amorphous InGaZnO4 (cooled at 270 K/ps), O atom (bonded to 2 In, 1 Ga and 1 Zn; 3.54 Å from the defect) at an O vacancy (charge 0; the missing O was bonded to 2 In and 1 Ga; nearest metals In at 1.7 Å, In at 1.8 Å, Ga at 2.4 Å, Ga at 3.5 Å and In at 3.7 Å); LAK on r²SCAN geometries (remark: such values missed their lab check; a learned potential made the glass; includes a lasting rearrangement of the glass); quadrupole coupling C_Q of ¹⁷O 2.37 MHz